Computed values

NH₃-assisted Si-N hydrolysis step in aqueous etching of SiCN (modeled by the Si(CH₂SiH₃)(OH)₂-NHSiH₃ cluster), extra explicit waters: 3, etchant: 1 M, mechanism: associative by ωB97M-V/SMD//B3LYP-D4 (remark: this method missed its lab check; ωB97M-V's Si-N barriers are far below those from measured etch rates) => activation free energy at 25 °C (largest rise from the reactants or any earlier minimum) 76.3 kJ mol⁻¹, log10(k_Eyring/s⁻¹) per bond at 25 °C with 1 mol/L etchant -0.6, log_10 of the per-bond second-order Eyring rate constant (M⁻¹ s⁻¹) at 25 °C in the dilute limit -0.6
HF₂⁻-mediated Si–N bond breaking in the Si(OH)₃-NHSiH₃ cluster model of silicon nitride in water, plus 6 explicit H2O, etchant conc. 1 M, proceeding associatively on a path other than the lowest found by ωB97M-V/SMD//B3LYP-D4 (remark: this method missed its lab check; ωB97M-V's Si-N barriers are far below those from measured etch rates) => activation free energy at 25 °C (largest rise from the reactants or any earlier minimum) 58.0 kJ mol⁻¹